r2SCAN on HSE06 geometries predicts that a Si self-interstitial (Si(i)) in Si-I (charge +1, spin 1/2, about C3v symmetry, nucleus: Si with 5 Si at 2.35 to 2.52 Å, 2.52 Å from the atom with the most spin, mean of 3 alike) (remark: this charge is never the stable one) has a Voronoi spin population of the atom of 0.032 electrons.